First-principles data

When lanthanum hafnium antimonide (LaHfSb) (I4/mmm) is calculated with r2SCAN+rVV10, the density of states at the Fermi energy including spin-orbit interaction is 0.75 per eV per atom.